First-principles data

formula	space group	functional	computed least direct gap [eV]	experimental value
aluminium orthovanadate	C2/m	HSE06	3.91	-
silver aluminum ditelluride	P-4m2	HSE06	1.48	AgAlTe2 (chalcopyrite, I-42d): band gap = 2.35 eV